With GGA-PBE, we obtain for AlScO3 (P3m1) a calculated smallest direct gap of 3.625 eV.
With revPBE, we obtain for rhombohedral barium metatitanate a calculated smallest direct gap of 2.651 eV. As measured, BaTiO3 (P4mm) has a smallest direct gap of 3.05 eV (298 K, optical absorption).
Calculations on Na4H3F (Pm-3m) (+1% uniaxial strain along [110]) with HSE06@PBE yield a calculated smallest direct gap of 5.865 eV.
Calculations on ZnTiWO6 (Cm) (+2% uniaxial strain along [100]) with r²SCAN yield a calculated smallest direct gap of 2.895 eV.
Calculations on BaPbTiSnO6 (F-43m) (-2.4% uniaxial strain along [001]) with LDA yield a calculated smallest direct gap of 3.126 eV.
Calculations on an isolated sheet of ordered In0.75Ga0.25Te with GGA-PBEsol yield a calculated smallest direct gap of 1.524 eV.
With PBE0, we obtain for Sb2Se2Te (R3m) (+3% biaxial strain in the (0001) plane, other dimensions held) (remark: doubtful: the step to a band edge, which was taken from another method's bands, may not hold here) a calculated smallest direct gap of 0.725 eV.
With GGA-PBEsol, we obtain for Ba2PbHfO6 (P4/mmm) a calculated smallest direct gap of 0.883 eV.
Calculations on GeSiN2O (P21) (-2.4% biaxial strain in the (001) plane) with HSE06@PBE yield a calculated smallest direct gap of 5.666 eV.
Calculations on SrCd2As2 (P-3m1) with PBEsol+D3(BJ) (remark: doubtful: the gap is so narrow that the bands may be crossed or inverted) yield a calculated smallest direct gap of 0.081 eV.
Calculations on ordered SrAl0.25Ga0.75SiH (P3m1) with optB88-vdW yield a calculated smallest direct gap of 1.089 eV.
With GGA-PBEsol, we obtain for ordered Ge0.625Si0.375 (P3m1) a calculated smallest direct gap of 0.382 eV.